Calculations on Rb2Mn2InCl7 (space group I4/mmm) with r2SCAN+U+rVV10 yield a cell volume per atom of 27 Å³ per atom. Calculations on C₁₄H₁₃N₅O₅S (space group P1̄) with r2SCAN+rVV10 yield a cell volume per atom of 9 Å³ per atom. With r²SCAN, we obtain for Al₄Au₃RhLa₂ (space group P4̄m2) a cell volume per atom of 20 Å³ per atom. With r2SCAN+U, we obtain for Co₂CeCsF₈ (space group R3̄) a cell volume per atom of 17 Å³ per atom. With r2SCAN+rVV10, we obtain for C₁₆H₁₃ClN₂O₃ (space group Cc) a cell volume per atom of 10 Å³ per atom. Calculations on Mn2Ga (space group Pnma) with r²SCAN yield a cell volume per atom of 14 Å³ per atom. Calculations on HfNb2Sn (space group P4/mmm) with r²SCAN yield a cell volume per atom of 20 Å³ per atom. With r²SCAN, we obtain for Mn₂Ca₂P₂N (space group C2/m) a cell volume per atom of 17 Å³ per atom. Calculations on Al₃Au₄ScLa₂ (space group P4̄m2) with r²SCAN yield a cell volume per atom of 22 Å³ per atom. With r²SCAN, we obtain for Co₃FeYB (space group P6/mmm) a cell volume per atom of 13 Å³ per atom. Calculations on Sn₂MnCl₆ (space group P4₂/mnm) with r2SCAN+U+rVV10 yield a cell volume per atom of 28 Å³ per atom. Calculations on CrPaZrO6 (space group P-31c) with r2SCAN+U yield a cell volume per atom of 12 Å³ per atom. Calculations on ZnBrCl (space group Cmc2₁) with r2SCAN+rVV10 yield a cell volume per atom of 27 Å³ per atom. Calculations on Rb3HoTm2S6 (space group C2/m) with r2SCAN+rVV10 yield a cell volume per atom of 26 Å³ per atom. With r²SCAN, we obtain for MnZn₃S₄ (space group Pmn2₁) a cell volume per atom of 21 Å³ per atom. With r²SCAN, we obtain for BiSnPd₄Mg₂ (space group R3̄m) a cell volume per atom of 18 Å³ per atom.